HSE06 on r2SCAN+rVV10 geometries run on a (100) superlattice of rutile TiO2 and SnO2, 3 and 1 cation planes in turn, stress-free (remark: not checked against measurements) finished: relative energy vs. 0.75 rutile TiO2 + 0.25 rutile SnO2 = 47.3 meV per formula unit
HSE06 on r2SCAN+rVV10 geometries run on periodic (001) heterostructure of rutile-structured TiO2 and SnO2, 3 and 1 cation planes in turn, stress-free (remark: not checked against measurements) finished: relative energy vs. 0.75 rutile TiO2 + 0.25 rutile SnO2 = 68.9 meV per formula unit